With DFT (r2SCAN), we obtain for the (010) surface of In3Al2As4Sb [Imm2] (8.5 Å film) a valence band maximum below the vacuum level of 4.92 eV.
Calculations on RuRh4Al5 (110) [P4/mmm, tetragonal] (6.3 Å thick) with BEEF-vdW yield an average DOS within approximately ±0.2 eV of the Fermi level of 0.531 states/eV per atom.
With PBEsol+DMFT, we obtain for CuAu-type NiPt a long-time d-shell moment in the paramagnet (maximum over sites) of 0.326 Bohr magnetons and a highest instantaneous on-site magnetic moment of the d electrons of 1.066 Bohr magnetons.
Calculations on Ba2LuScAu2Te6 [C2/m] with DFT (LDA) (remark: doubtful: the gap is so narrow that the bands may be inverted) yield an orientationally averaged effective hole mass (harmonic average) of 0.224 m_0.